Simulation summary

formula; symmetry; method; average distance d_avg from K to the 8 nearest atoms [Å]; average distance d_avg from Cs to the 8 nearest atoms [Å]
ordered Cs0.5K0.5LiSnS2; Cm; DFT (r2SCAN); 3.465; 3.678